DFT results

[r2SCAN] HfMoN (space group P3m1), neutral Mo vacancy, 27-atom cell: near-Fermi-level density of states (DOS, window half-width ≈ 0.4 eV) = 0.365 states/eV per atom
[rVV10] TaMoSe2Te2 (space group P3m1), neutral Mo vacancy (next to 6 Te), 36-atom cell: near-Fermi-level density of states (DOS, window half-width ≈ 0.4 eV) = 0.658 states/eV per atom, spin polarization ratio near the Fermi energy = -0.88 %
[HISS] ordered BaGa₀.₅Al₀.₅ (space group R3m), neutral vacant aluminum site, 28-atom cell: near-Fermi-level density of states (DOS, window half-width ≈ 0.4 eV) = 0.691 states/eV per atom
[PBEsol] Ba3Fe2SnO9 (space group P4/mmm), Al substituting for Fe, 1 in 4: near-Fermi-level density of states (DOS, window half-width ≈ 0.4 eV) = 0.165 states/eV per atom, spin polarization ratio near the Fermi energy = -15.00 %, net spin magnetic moment per cell = 10.59 Bohr magnetons, largest local magnetic moment (spin contribution) = 2.959 Bohr magnetons
[PBEsol] Y₅HfN₆ (space group C2/m), neutral vacant yttrium site (site 2 of 3), 36-atom cell: near-Fermi-level density of states (DOS, window half-width ≈ 0.4 eV) = 0.088 states/eV per atom
[HISS] Fe₆AlGe (space group P-6m2), cobalt substitutional on iron (site 1 of 2), 1 in 18: near-Fermi-level density of states (DOS, window half-width ≈ 0.4 eV) = 0.287 states/eV per atom, spin polarization ratio near the Fermi energy = -18.34 %, net spin magnetic moment per cell = 50.12 Bohr magnetons, largest local magnetic moment (spin contribution) = 3.097 Bohr magnetons
[HSE06] Ti₄IrCo (space group P4/mmm), tungsten substitutional on titanium (next to 4 Co, 1 Ir and 9 Ti), 1 in 16: near-Fermi-level density of states (DOS, window half-width ≈ 0.4 eV) = 0.432 states/eV per atom, spin polarization ratio near the Fermi energy = 3.35 %, net spin magnetic moment per cell = 3.228 Bohr magnetons, largest local magnetic moment (spin contribution) = 1.719 Bohr magnetons
[PBEsol] B20 PtAl, cobalt substitutional on aluminum, 1 in 16: near-Fermi-level density of states (DOS, window half-width ≈ 0.4 eV) = 0.358 states/eV per atom, spin polarization ratio near the Fermi energy = -18.53 %, net spin magnetic moment per cell = 2.691 Bohr magnetons, largest local magnetic moment (spin contribution) = 1.881 Bohr magnetons